Computed values

compound  space group  case  functional  remark  result
Mn6B2Si  Immm  neutral Si vacancy (10-fold site), 36-atom cell  r2SCAN  -  electronic density of states near the Fermi level (within about 0.4 eV) 0.716 states/eV per atom; spin polarization ratio near the Fermi energy 21.34 %; total magnetization of the cell 43.17 μ_B; maximum atom-resolved spin moment 2.416 μ_B
Mo5Nb2Ta  Fmmm, No. 69  -  r2SCAN+SOC  -  electronic density of states near the Fermi level (within about 0.4 eV) 0.565 states/eV per atom
In4N2AsSb  Pmm2, No. 25  substitutional Te impurity at the As site (Te_As), 1 in 4  r2SCAN  -  electronic density of states near the Fermi level (within about 0.4 eV) 0.211 states/eV per atom
Al4Ga3Ba2Ge  P-4m2, No. 115  neutral native Ga interstitial (Ga_i), 40-atom cell  PBEsol  -  electronic density of states near the Fermi level (within about 0.4 eV) 0.307 states/eV per atom
Sc5As4Se  C2/m  Bi substituting for As (site 2 of 2), 1 in 12  HSE06  -  electronic density of states near the Fermi level (within about 0.4 eV) 0.185 states/eV per atom
Pt2Ni5CoFe6  Amm2, No. 38  -  EV93  -  electronic density of states near the Fermi level (within about 0.4 eV) 0.943 states/eV per atom; spin polarization ratio near the Fermi energy -62.84 %; maximum atom-resolved spin moment 2.848 μ_B
AlB2-type UB2  -  substitutional La impurity at the U site (La_U), 1 in 12  r2SCAN+SOC  -  electronic density of states near the Fermi level (within about 0.4 eV) 0.995 states/eV per atom
GaCoMn2  F-43m, No. 216  substitutional Pd impurity at the Co site (Pd_Co), 1 in 8  PBEsol  doubtful  electronic density of states near the Fermi level (within about 0.4 eV) 0.586 states/eV per atom; spin polarization ratio near the Fermi energy 44.70 %; total magnetization of the cell 17 μ_B; maximum atom-resolved spin moment 2.656 μ_B
Pd3Mg2As2  C2/m, No. 12  neutral Pd-on-Mg antisite (Pd_Mg), 28-atom cell  PBEsol  -  electronic density of states near the Fermi level (within about 0.4 eV) 0.393 states/eV per atom
TiZrSe2Te2  Pm, No. 6  -  rVV10  -  electronic density of states near the Fermi level (within about 0.4 eV) 0.440 states/eV per atom
Ga4Pd19NiMn4  I4/mmm, No. 139  -  LDA  -  electronic density of states near the Fermi level (within about 0.4 eV) 0.914 states/eV per atom; spin polarization ratio near the Fermi energy 5.55 %; maximum atom-resolved spin moment 3.647 μ_B
Cu4AuSi  C2/m, No. 12  -  r2SCAN  -  electronic density of states near the Fermi level (within about 0.4 eV) 0.325 states/eV per atom